Calculated properties

Task: estimate the transition-state theory on HSE06-D3(BJ)//r2SCAN+rVV10 result for the etch step (*O)SiF3 + HF(g) → *OH + SiF4(g) (HF breaking the last Si-O back bond; once the site has reacted with 2 HF) on amorphous SiO2 with an OH coverage of 4.1 nm⁻² (Si site with initial d(Si–F) = 1.56, 1.57, 1.57 Å and d(Si–O) = 1.60 Å, 1.45 nm² supercell) (remark: r2SCAN+rVV10 missed its lab check on barriers; a lower path may exist; one patch of a glass that a learned potential made; one site of one small amorphous model; the surface is metastable, as it has a lower form).
Answer: log10 of the rate constant (s⁻¹) from the adsorbed state at 25 °C -10.4, log10 of the rate constant (s⁻¹) from the adsorbed state at 250 °C -0.7 and log10 of the rate constant (s⁻¹) from the adsorbed state at 600 °C 4.5